Simulation summary

Formula; Space group; System; Functional; Remark; Result
Co2B3; P63/mmc; -; r²SCAN+rVV10; -; DOS within ~0.2 eV of EF 0.442 states/eV per atom
Zn7Al3 intermetallic; C2/m; -; r2SCAN; -; DOS within ~0.2 eV of EF 0.285 states/eV per atom
lanthanum manganese indium boride (LaMn2In2B); P4/mmm; on the lattice of LaRu2In2B; PBEsol; -; "DOS within ~0.2 eV of EF 0.732 states/eV per atom; near-EF spin polarization 36.73 %; maximum local spin moment 2.503 Bohr magnetons"
cobalt hafnium silicide (Co2Hf3Si4); C2/m; -; r2SCAN; -; DOS within ~0.2 eV of EF 0.526 states/eV per atom
Pt3Au; Cmmm; -; HSE06; -; "DOS within ~0.2 eV of EF 0.714 states/eV per atom; Fermi-surface average of vF 6.186 10⁵ m/s"
Mn2CoIn intermetallic; F-43m; +2.4% biaxial strain in the (001) plane; LDA; doubtful; "DOS within ~0.2 eV of EF 0.623 states/eV per atom; Fermi-surface average of vF 1.662 10⁵ m/s; near-EF spin polarization 12.58 %; maximum local spin moment 2.888 Bohr magnetons"
Ti2Pt3 intermetallic; Cmcm; -; SOGGA; -; DOS within ~0.2 eV of EF 0.647 states/eV per atom
Fe7Co3 intermetallic; P3m1; -; PBEsol; doubtful: it relaxed to a cell whose proportions differ from the given one's by over 8%; "DOS within ~0.2 eV of EF 1.229 states/eV per atom; near-EF spin polarization -3.17 %; maximum local spin moment 1.491 Bohr magnetons"
V2Rh2In; I4/mmm; -; HSE12s; -; DOS within ~0.2 eV of EF 0.498 states/eV per atom
Zr2NiGeSi; C2/m; +2.4% biaxial strain in the (001) plane, other dimensions held; r²SCAN+rVV10; -; DOS within ~0.2 eV of EF 0.538 states/eV per atom
L12 TiPt3; Pm-3m; -3% uniaxial strain along [110]; r2SCAN; doubtful; DOS within ~0.2 eV of EF 0.397 states/eV per atom
Ti4GaSiC2; P-6m2; -; PBEsol; -; DOS within ~0.2 eV of EF 0.353 states/eV per atom
hafnium sesquioxide; C2/m; -1.5% uniaxial strain along [010]; HSE06; -; DOS within ~0.2 eV of EF 0.231 states/eV per atom
copper indium antimonide (CuIn6Sb2); P-62m; -; r2SCAN; doubtful; DOS within ~0.2 eV of EF 0.457 states/eV per atom
lanthanum copper nitride (La2CuN3); Immm; -; PBEsol; -; "DOS within ~0.2 eV of EF 0.661 states/eV per atom; maximum local spin moment 0.097 Bohr magnetons"
Co4RhAl5 intermetallic; P4/mmm; -; optB88-vdW; doubtful; DOS within ~0.2 eV of EF 0.459 states/eV per atom